formula	symmetry	functional	result
paraelectric antimony sulfoiodide	Pnma	r²SCAN+rVV10 shifted to the HSE06 gap	calculated onset above band gap 0.15 eV; onset of direct absorption at 10 per μm 2.58 eV; direct absorption at 589 nm 0.00 per μm; efficiency of an ideal solar cell 0.5 μm thick by direct absorption 13.3 %
monoclinic InRb6P3S14	C2/c	r²SCAN+rVV10	distance to the next valence band 0.05 eV
tetragonal Pt9Ti2Y	P4/mmm	r2SCAN meta-GGA	mean Bader basin volume (Y) 12.1 Å³; mean Bader basin volume (Ti) 8.8 Å³; mean Bader basin volume (Pt) 17.7 Å³
orthorhombic Zn3Pt2Y	Immm	r2SCAN meta-GGA	electrons per atom (filled shells, Y 4d) 2.3; band centre from the Fermi level (filled shells, Y 4d) -3.05 eV; electrons per atom (filled shells, Pt 5d) 9.3; band centre from the Fermi level (filled shells, Pt 5d) -3.44 eV; electrons per atom (filled shells, Zn 3d) 10; band centre from the Fermi level (filled shells, Zn 3d) -7.39 eV
Mg2Ag8Au	C2/m	r2SCAN meta-GGA	states at Fermi level with spin-orbit coupling 0.26 per eV per atom
MoCrCo2	Fm-3m	r2SCAN meta-GGA	net magnetic moment 1.49 μB per atom
monoclinic NpCoBaO5	C2/c	r²SCAN+U	formation energy -2.67 eV per atom
TlCr5S8	C2/m	r²SCAN shifted to the HSE06 gap	calculated onset above band gap 0.50 eV; onset of direct absorption at 10 per μm 2.58 eV; direct absorption at 589 nm 0.00 per μm; efficiency of an ideal solar cell 0.5 μm thick by direct absorption 12.1 %
monoclinic PaCoBaO5	C2/c	r²SCAN+U	distance to the next valence band of its spin 0.27 eV
monoclinic TlCuSO5H	P2_1/m	r²SCAN+rVV10	hole mass (at 11° from a) 30 m_e
orthorhombic AlGa2AuLa	Imm2	r2SCAN meta-GGA	interband ε2 (3 eV) 17; interband ε2 (5 eV) 7.5
monoclinic TaAm2ScO6	P2_1/c	r2SCAN meta-GGA	electrons per atom (filled shells, Sc 3d) 1.2; band centre from the valence band top (filled shells, Sc 3d) -5.98 eV; electrons per atom (filled shells, Am 6d) 0.9; band centre from the valence band top (filled shells, Am 6d) -6.01 eV; electrons per atom (filled shells, Am 5f) 6.8; band centre from the valence band top (filled shells, Am 5f) -0.26 eV